r2SCAN run on one nitrogen atom introduced into the amorphous Ti37Al27C36 structure, mean over cells, at the most stable site (remark: a learned potential made the glass) finished: distance from N to the nearest host atom = 1.93 Å, coordination number of N = 5.7
r2SCAN run on one nitrogen atom introduced into the amorphous Ta4N5 structure, mean over cells, at the highest saddle of the easiest endless path (remark: a learned potential made the glass) finished: distance from N to the nearest host atom = 1.58 Å, coordination number of N = 4